First-principles data

Crystal  Symmetry  System  Theory  Remark  Result
FeCo3Pd3  Cm  -  r²SCAN  -  calculated band gap 0.00 eV
Ga3AlPBi3  Pmm2  -  MACE-MPA-0 (machine-learned potential)  -  bulk modulus 47 GPa
MgZn3Hg2S6  P1  -  r2SCAN+SOC  -  calculated band gap 1.71 eV
beta-Cr2N  P-31m  -2.4% uniaxial strain along [0001]  revTPSS  -  density of states within about 0.2 eV of the Fermi level 0.988 states/eV per atom
DyIBr  P21/m  constrained to the LaIBr lattice  HISS  -  largest spin moment on one atom 4.007 μB
SnCd3SSe3  I4mm  on the lattice of SnGe3SSe3  r²SCAN  -  reflectance at 589 nm 37.72 %; refractive index at 589 nm 3.407; extinction coefficient at 589 nm 1.569; refractive index at 193 nm 1.340; extinction coefficient at 193 nm 1.782
V3S3Se2Te  P3m1  -  rev-vdW-DF2  -  density of states within about 0.2 eV of the Fermi level 0.598 states/eV per atom; spin polarisation near the Fermi level -32.03 %; largest spin moment on one atom 0.830 μB
RuIrCo  P3m1  at 8 GPa  PBEsol+DMFT  -  largest lasting moment of a d shell in the paramagnet 0.589 μB; largest instantaneous moment of a d shell 1.578 μB; mass enhancement of the quasiparticles 1.637
dihafnium nitride (Hf2N)  P42/mnm  -  r²SCAN  -  volume 15.4 Å³ per atom
FeZn6  Fm-3m  +3% (111) biaxial strain  PBEsol+DMFT  -  largest lasting moment of a d shell in the paramagnet 0.551 μB; largest instantaneous moment of a d shell 1.767 μB; mass enhancement of the quasiparticles 1.444
Zr2SiC  P63/mmc  -  r²SCAN  -  density 5.697 g/cm³; mean distance to the nearest neighbour 2.445 Å; lattice constant a 3.324 Å; lattice constant c 13.56 Å; mean distance from the Si site to its 6 nearest neighbours 2.845 Å
BaTi2SnO6  P4/mmm  -  r²SCAN  -  volume 12.4 Å³ per atom
Pt2P  P4/mmm  -  AM05  -  calculated band gap 0.00 eV
YMnC  P42/mmc  -  HSE  not the ground state; doubtful  shear modulus (Hill average) 51.72 GPa; Young's modulus (Hill average) 130.9 GPa; elastic constant C11 149.3 GPa; elastic constant C12 65.70 GPa; elastic constant C13 62.13 GPa; elastic constant C33 157.0 GPa
HfPtS3Te  P3m1  [0001] axis strained uniaxially by +4.5%  TPSS  doubtful  hole mass (harmonic mean over directions) 3.317 m_e
YbSb2O4I  P4/mmm  -  r²SCAN  -  shear modulus (Hill average) 36.70 GPa; Young's modulus (Hill average) 91.33 GPa; elastic constant C11 176.1 GPa; elastic constant C12 94.61 GPa; elastic constant C13 18.66 GPa; elastic constant C33 52.38 GPa
VPd3  Fmmm  -  TPSS  -  density of states within about 0.4 eV of the Fermi level 0.820 states/eV per atom; largest spin moment on one atom 0.945 μB
ordered Ba2Zn0.5Cd0.5  P4/nmm  -  mBEEF  doubtful: it includes the strain energy of another functional's geometry  formation energy -0.20 eV per atom
CoRu2Cu  P4/mmm  -  LDA  doubtful: it includes the strain energy of another functional's geometry  formation energy 0.29 eV per atom
ordered V3Te0.5Se0.5  P-3  -  MS0  doubtful: it includes the strain energy of another functional's geometry  formation energy -0.26 eV per atom
YLuTi2O6  P-3m1  -  r²SCAN  -  reflectance at 589 nm 22.58 %; refractive index at 589 nm 0.945; extinction coefficient at 589 nm 1.049; refractive index at 193 nm 2.343; extinction coefficient at 193 nm 0.691
Ga2Al3NSb4  R3m  -  HSE  -  density of states within about 0.2 eV of the Fermi level 0.075 states/eV per atom
Pt5Zn3  R-3m  constrained to the Pt5Au3 lattice  GGA-PBEsol  doubtful  density of states within about 0.2 eV of the Fermi level 0.452 states/eV per atom
Ru3RhCo6  P3m1  [1-100] axis strained uniaxially by +1.5%  GGA-PBEsol  -  volume 11.8 Å³ per atom
CuGa2AsSe2  I-4m2  -  EV93  -  onset of strong absorption (10 per μm) 1.559 eV; reflectance at 589 nm 28.95 %; refractive index at 589 nm 3.199; extinction coefficient at 589 nm 0.617; refractive index at 193 nm 1.971; extinction coefficient at 193 nm 2.412
MgZr6Al  Amm2  -  GGA-PBEsol  -  density of states within about 0.4 eV of the Fermi level 0.907 states/eV per atom; energy relative to the P4/mmm order -1.979 meV/atom
Ni7Sn  P-6m2  -  PBEsol+SOC  -  net magnetic moment 0.29 μB per atom
NaBrF  I4/mmm  -  r²SCAN  -  mean electron effective mass 0.83 electron masses
Mo2TiN  P63/mmc  -  vdW-DF-cx  -  density of states within about 0.2 eV of the Fermi level 0.674 states/eV per atom
Zn3Al2S5Se  R3  -  r2SCAN+rVV10  doubtful: it includes the strain energy of another functional's geometry  formation energy -1.10 eV per atom
InGa2  I4/mmm  [100] axis strained uniaxially by +1%  r²SCAN  -  lattice constant c 12.56 Å; density 6.762 g/cm³; mean distance to the nearest neighbour 2.951 Å; shortest distance from In to its first shell of neighbours 3.133 Å; longest distance from In to its first shell of neighbours 3.172 Å
CsHg4Bi3  P4/mmm  -  HSE  doubtful  density of states within about 0.2 eV of the Fermi level 0.321 states/eV per atom